First-principles data

[optB88-vdW] NbW2MoS8 (Pmm2), neutral vacancy on the W sublattice (VW) (site 1 of 2), 24-atom cell, from the pure elements (remark: doubtful: it includes the strain energy of another functional's geometry): defect formation energy = 6.06 eV
[LAK] Ni2In3 (P-3m1): near-Fermi-level density of states (DOS, window half-width ≈ 0.4 eV) = 0.336 states/eV per atom
[HISS] Rb2HOBr (P21/m), (010) surface, 6.6 Å film: CBM depth below vacuum = 1.13 eV
[r²SCAN+SOC] Sr2InSn (Fm-3m), neutral In-on-Sn antisite (InSn), 32-atom cell: near-Fermi-level density of states (DOS, window half-width ≈ 0.4 eV) = 0.535 states/eV per atom
[optB88-vdW] HfSbSe4 (C2/m): lowest zone-center optical phonon frequency (negative if imaginary) = 29.75 1/cm
[LDA] alpha-PbCl2-type MnF2(0 0 1), 10.3 Å film (remark: not the ground state; doubtful: the cells may differ in a second way, such as a distortion that only some of them made, so their differences needn't come from the stated change): CBM depth below vacuum = 4.26 eV
[PBEsol] Pd3Ag5 (Cmmm): near-Fermi-level density of states (DOS, window half-width ≈ 0.4 eV) = 0.437 states/eV per atom
[PET-OMAD-S (machine-learned potential)] NbRhAl2 (P4/mmm), (110) surface, 10.4 Å film: surface formation energy = 1.87 J/m2